With HSE06, we obtain for ZrRuCoAl (F-43m) a bulk modulus of 199 GPa.
Calculations on beta-HfBaP2O8 with PBEsol yield a bulk modulus of 71 GPa.
Calculations on AlNi2Mo (P4/mmm) with HSE06 yield a bulk modulus of 217 GPa.
With PET-MAD-S 1.6 (machine-learned potential), we obtain for BiIn2WO8 (Cmmm) a bulk modulus of 174 GPa.